At the PBEsol at r²SCAN's lattice level, In on Si's site next to interstitial Si in diamond cubic Si in Fd-3m (charge +1, C3v symmetry) shows a bond length r(Si–In) at the defect centre (64-site cell, one-point Brillouin-zone sampling) of 2.535 Å.